Formula & Space group & System & Method & Lattice constant a [Å] & Lattice constant c [Å] & Density [g/cm³] & Mean distance to the nearest neighbour [Å] & Shortest distance from Se to its first shell of neighbours [Å] & Longest distance from Se to its first shell of neighbours [Å] \\
\hline
Zn$_{2}$MgS$_{2}$Se & P3m1 & at 1 GPa & DFT (PBE) & 3.954 & 9.706 & 3.768 & 2.377 & 2.449 & 2.583 \\
Ga2TeSe & R3m & -3.6% biaxial strain in the (0001) plane & r2SCAN+D3(BJ) & 3.780 & 25.25 & 5.516 & 2.473 & 2.467 & 2.467 \\